formula; space group; system; functional; result; experimental value
NiPd; R-3m; -0.75% biaxial strain parallel to (0001); PBE; "cell parameter a 2.679 angstrom; lattice constant c 12.78 angstrom; D_calc 10.36 g/cc; mean nearest-neighbor separation 2.632 angstrom; shortest Pd nearest-neighbour distance 2.632 angstrom; longest Pd bond length in the first coordination shell 2.679 angstrom"; -
SnGe2O6; C222; -; r2SCAN; "cell parameter a 5.480 angstrom; b 9.826 angstrom; lattice constant c 6.135 angstrom; D_calc 3.619 g/cc; mean nearest-neighbor separation 1.753 angstrom; shortest Sn nearest-neighbour distance 1.927 angstrom"; -
CoAg; P63/mmc; spins ferromagnetic; PBE; "cell parameter a 2.719 angstrom; lattice constant c 9.131 angstrom; D_calc 9.474 g/cc; mean nearest-neighbor separation 2.719 angstrom"; -
SSeI4; Cmmm; at 1 GPa; rev-vdW-DF2; "cell parameter a 10.68 angstrom; b 10.78 angstrom; lattice constant c 3.785 angstrom; D_calc 4.715 g/cc; mean nearest-neighbor separation 2.765 angstrom; shortest I nearest-neighbour distance 2.721 angstrom"; -
NbMo3C2N2; Pm; -1.6% biaxial strain in the (010) plane; r2SCAN; "cell parameter a 4.950 angstrom; b 2.942 angstrom; lattice constant c 5.632 angstrom; D_calc 8.763 g/cc; mean nearest-neighbor separation 2.167 angstrom; shortest Nb nearest-neighbour distance 2.184 angstrom"; -
NbTi2N3; Immm; -2% biaxial strain parallel to (100); PBE; "cell parameter a 3.085 angstrom; b 4.226 angstrom; lattice constant c 8.986 angstrom; D_calc 6.538 g/cc; out-of-plane strain normal to (100) 1.579 %"; -
AgCuCoGe; F-43m; at 10 GPa; PBEsol; "cell parameter a 5.832 angstrom; D_calc 10.14 g/cc; mean nearest-neighbor separation 2.525 angstrom; ⟨d⟩ from the Ge site to its 8 NNs 2.525 angstrom"; -
indium gallium zinc oxide; R3m; uniaxial strain ∥ [0001]: +1.5%; PBEsol; "cell parameter a 3.303 angstrom; lattice constant c 26.18 angstrom; D_calc 6.323 g/cc; mean nearest-neighbor separation 1.992 angstrom; shortest In nearest-neighbour distance 2.195 angstrom; longest In bond length in the first coordination shell 2.197 angstrom"; InGaZnO4 (amorphous): density = 5.9 g/cm³ (film, X-ray reflectivity)